Simulation summary

Calculations on a polar-face SiO2/4H-SiC structure with one Si atom near the interface replaced by B (1.5 Å deep in 4H-SiC from interface 2, SiO2 on the (000-1) C face, 4-fold C-coordinated site) with HISS (remark: one site in one model; the same calculation in HSE06 missed its lab check) yield a transition level above valence band of 4H-SiC (+1/0) of 0.85 eV and a transition level above valence band of 4H-SiC (0/-1) of 1.36 eV.
With r2SCAN+rVV10//rev-vdW-DF2, we obtain for MoI4 adsorbed on Si-terminated Mo3Si(110) precovered with 7.4 Cl per nm² (1.35 nm² cell) (remark: the same calculation in rev-vdW-DF2 missed its lab check on clean surfaces; the layer rearranges into a higher form than its reference, and a lower one may exist; it may split as it lands; it binds differently on the clean surface) a change in adsorption energy from the clean surface (positive if weaker) of 2.72 eV.
Calculations on the second TS of Si-N bond scission by HF in aqueous solution (Si(OH)3-NH2 cluster model of silicon nitride) (no further explicit waters, etchant at 1 mol/L, associative path; at this point: Si-N breaks) with ωB97M-V/SMD//B3LYP-D4 yield a Si-N Wiberg bond order (bond to the leaving group) of 0.11, an intrinsic atomic orbital charge on the central Si of 1.99 e and an intrinsic atomic orbital charge on the leaving N of -0.85 e.
Calculations on the bcc Mo(110) / AlAu2-terminated P21/m AuAl(101) junction (listed from the bottom up, matched at 13:3 surface cells, strained by up to 1.7%, each crystal's close-packed rows turned from the last one's by 6°) with LAK + Landauer transport (remark: the same calculation in r2SCAN missed its lab check on sharp joins of pure metals; an idealized interface; a layer is distorted or partly rebuilt; a lower structure may exist) yield a specific resistance of 2.70 fΩ m².
Calculations on R3m-phase InGaZnO4 doped on the In site at P/(P + In) = 11.1 at.% (1.4×10²¹ P atoms/cm³) (periodically doped crystal, Ga and Zn segregated by layer, neutral dopants in a C_s configuration, cell held at the pristine r2SCAN size and shape, no spin-orbit interaction) with TASK on r2SCAN geometries (remark: not checked against measurements; another form is close in energy, and other methods may prefer it) yield a calculated mean energy of the P s level in the gap (above the valence band edge) of 1.27 eV, a calculated bottom of the P s level in the gap (above the valence band edge) of 1.11 eV, a calculated top of the P s level in the gap (above the valence band edge) of 1.32 eV, a filling of the P s level in the gap of 100 % and a share on P of the P s level in the gap of 35 %.
With rev-vdW-DF2, we obtain for the band of the bend of OH bonded to Si (mixed with the Si-O stretch of OH bonded to Si; motion of the slab's own bonds; 2 modes per cell) at the reacting site before the step O-H* + SiMe2(NMe2)2 → O-SiMe2(NMe2)* + HNMe2 on hydroxylated (101) face of α-cristobalite SiO2 with 4.9 OH nm⁻² present as single silanols (1.6 nm² supercell) (remark: not checked against measurements) an infrared intensity (per cell, field normal to the surface) of 27 km/mol.
Calculations on HCHO* → HCO* + H* on acac-precovered Ru(0001) (2.5 acac/nm²) (1.59 nm² cell, acac: acetylacetonate) with RPBE//rev-vdW-DF2 (remark: the clean surface's cell may differ in width) yield an energy of the transition state less that on the clean surface, both relative to the gas of 0.67 eV.
With r2SCAN, we obtain for chlorine on the antimony site in ordered AlSb0.125As0.875 (space group F-43m) (atomically ordered alloy) a unpaired electrons (charge +2) of 0.0, a unpaired electrons (charge +1) of 1, a unpaired electrons (charge 0) of 0.0 and a local moment on the Cl atom (charge +1, in its PAW sphere) of 0.00 μB.
Calculations on the aluminum self-interstitial in 2H-aluminum nitride (net magnetization 1 μB (q = 0), 0 μB (q = -1), metastable geometry for q = 0) with DD-r2SCAN (remark: such values missed their lab check) yield a vertical photoionization energy (electron release from charge -1) of 2.09 eV, a vertical emission energy if radiative (hole capture at charge -1) of 4.56 eV and a vertical photoionization energy (hole release from charge 0) of 6.60 eV.
Calculations on a Cl atom (bonded to Mo, and to Si and Co of the surface; one of 2 alike) of intact adsorbed MoCl5 on clean Si-Co-Si trilayer-terminated CoSi2(111) (coverage = 0.91/nm2) with RPBE ΔSCF on r2SCAN+rVV10 geometries (remark: not checked against measurements; at best metastable, as a reacted form is lower) yield a core-level Cl 2p3/2 binding-energy shift (relative to Cl bonded to H in gaseous HCl, after adding the adsorbate-free surface's work function) of -3.52 eV.
Calculations on a Ga atom (with a share of the trapped electrons; neighbours O at 1.91, 1.93 and 2.00 Å; nearest metal Zn at 2.60 Å; 1.48 Å from the defect) at an O vacancy (charge 0; the missing O was bonded to 1 Ga and 2 Zn; nearest metals Ga at 1.5 Å, Zn at 1.5 Å, Zn at 2.2 Å, Zn at 3.2 Å and Zn at 3.6 Å) in amorphous Ga-Zn mixed oxide with a molar Ga-to-Zn ratio of 1:5 with r2SCAN ΔSCF (remark: not checked against measurements; a learned potential made the glass) yield a core-level Ga 2p binding-energy shift (relative to its element's mean in the defect-free film) of -0.43 eV.
With r2SCAN on r2SCAN+rVV10 geometries, we obtain for a surface O atom (bonded to 2 Al, and to Zn of the adsorbate; 0.3 Å below the adsorbate-free surface's top heavy atom) beside intact adsorbed ZnEt2 on bare amorphous Al2O3 (coverage 0.90 per nm²) (remark: one small patch, and a learned potential made the glass; at best metastable, as a reacted form is lower; a bond of the surface opens) a Bader charge of O (ground state) of -1.57 e and a Bader charge of O (with the core hole, counting its charge) of -0.92 e.
Calculations on a hydroxyl's O at interstitial H (charge +1) in a-InGaZnO4 cooled at a rate of 270 × 10¹² K/s with r2SCAN ΔSCF (remark: a learned potential made the glass; some sites include a lasting rearrangement of the glass) yield a scatter (1σ) of the core-level O 1s binding-energy shift (over 36 sites) of 0.47 eV.
With harmonic transition-state theory on r2SCAN+rVV10//rev-vdW-DF2, we obtain for the elementary step CO* → C* + O* on a NiSi2(111) slab with Si termination and 15.6 Si/nm² precoverage (1.15 nm² surface supercell) (remark: the same calculation in rev-vdW-DF2 missed its lab check on clean surfaces' barriers; the surface itself rearranges; an adsorbed state may be short-lived; the barrier may be too high, as the path starts above the reactants' lowest state) a log10 of the backward rate constant in s⁻¹ (300 °C, per site at unit coverages) of 1.5.
Calculations on the aqueous conversion of [Co(C3H3O4)(H2O)5]²⁺ (octahedral, singlet, ligand bound by 1 carboxyl O, protonated at carboxyl O) to [Co(C3H3O4)(H2O)4]²⁺ (octahedral, singlet, ligand bound by 2 carboxyl O, protonated at carboxyl O) (balanced by liquid water; ligand, in any protonation state: malonate) with PBE0-D3(BJ)/SMD//B3LYP-D4 with no outer waters (remark: not checked against measurements) yield a standard Gibbs energy change at 25 °C of 2.5 kJ/mol.
Calculations on V_O with added F near the a-HfO2/a-SiO2 interface (2.0 Å deep in a-HfO2, measured from interface 1) with HSE06 (remark: one site in one model; not checked against measurements) yield a binding energy (positive if bound) relative to interstitial F 4.7 Å into the amorphous HfO2 (Fermi level at the CBM of amorphous HfO2) of -2.84 eV.
Calculations on amorphous Al3O3N with one added K atom (charge q = +1, average of all cells) with r2SCAN (remark: a learned potential made the glass) yield a strain energy of the glass (at the start of migration) of 0.59 eV.
Calculations on a C atom (in C3H9Si; bonded to 3 H and Si; one of 3 alike) of reacted SiMe3Cl (split into C3H9FSi (with F from the slab, with no bond to the surface) and Cl (on In)) on bixbyite-phase In2O3 (111) surface after fluorination (3.4 × 10¹⁴ bridging F atoms/cm²) (coverage = 0.56/nm2) with HSE06 ΔSCF on r2SCAN+rVV10 geometries (remark: its lab check passed, but had no case like this; other products may be lower) yield a core-level C 1s binding energy (from the vacuum level of the adsorbate-free surface, calibrated to one measured line) of 289.88 eV.
Calculations on Si interstitial defect near the interface between SiO2 and the underlying Si3N4 (1.8 Å into the amorphous SiO2 from interface 1, bonded to 1 N + 2 O + 1 Si at charge +2, bonded to 2 O + 2 Si at charge 0) with HSE06 (remark: one site in one model; shallow levels aren't counted; includes a wider rearrangement of the stack; the defect moves or rebonds away from this site) yield a stable charge with the Fermi level at the VBM of amorphous Si3N4 of 2 e and a stable charge with the Fermi level at the CBM of amorphous Si3N4 of 0.00 e.
Calculations on a Zn atom (bonded to 4 O at 1.90 to 2.01 Å) in amorphous Ga-Zn mixed oxide with a molar Ga-to-Zn ratio of 5:1 (melt-quench model no. 3, without defects) with r2SCAN (remark: such values missed their lab check; a learned potential made the glass) yield a quadrupole coupling C_Q of ⁶⁷Zn of 23.9 MHz and a field-gradient asymmetry η of 0.88.
Calculations on a Cl atom (in Cl4Ta; bonded to Ta, and to Zn of the surface; one of 2 alike) of reacted TaCl5 (split into Cl4Ta (on F, O and Zn) and Cl (on Zn)) on fluorinated wurtzite-phase ZnO(10-10) carrying 11.9 F/nm² (coverage = 0.75/nm2) with r2SCAN ΔSCF on r2SCAN+rVV10 geometries (remark: not checked against measurements; the surface is metastable, as it has a lower form; other products may be lower) yield a core-level Cl 2p3/2 binding-energy shift (relative to Cl bonded to Ta in gaseous TaCl5, a mean over 5 such atoms) of 0.09 eV, an initial-state part of the Cl 2p3/2 shift (relative to Cl bonded to Ta in gaseous TaCl5, a mean over 5 such atoms) of 0.92 eV and a final-state (screening) part of the Cl 2p3/2 shift (relative to Cl bonded to Ta in gaseous TaCl5, a mean over 5 such atoms) of -0.83 eV.
With RPBE//r2SCAN+rVV10, we obtain for the etch reaction 1/2 La2O3(s) + 3 Htfac(g) → La(tfac)3(g) + 1.5 H2O(g) (tfac = trifluoroacetylacetonate) of bulk La2O3 (space group P-3m1) (remark: only r2SCAN+rVV10 has a lab check's verdict) an overall reaction energy per atom removed of -1.12 eV.
Calculations on the TiSi(210) slab with one Ge atom substituted at the Ti site 0.8 Å below its Si/Ti-terminated surface (axes b < c < a) with r2SCAN+rVV10 on rescaled rev-vdW-DF2 geometries (remark: the same calculation in rev-vdW-DF2 missed its lab check on pure metals) yield a substitution energy (Ge taken from solid Ge, Ti returned to solid Ti) of 3.11 eV and a segregation energy (from the like site 5.1 Å deep, negative if this site is favored) of -1.43 eV.
With LAK + Landauer transport, we obtain for the Σ3 (111) symmetric tilt grain boundary about the [1-10] axis in CsCl-type NiAl, with Mg substituting for Al (3.52 at/nm² of solute) (remark: the same calculation in r2SCAN missed its lab check on pure metals' clean boundaries; may not be converged) a specific resistance added to the clean boundary's of 0.293 fΩ m², a specific resistance of 1.01 fΩ m², a mean electron reflection probability of 52.2 % and a Landauer conductance per area of 0.5159 ×10¹⁵ S/m².